{"formula": "ZrIrGa5", "sg": "P4/mmm", "xc": "DFT-HSE06", "remark": "without LO-TO splitting", "highest zone-center phonon [cm-1]": 252}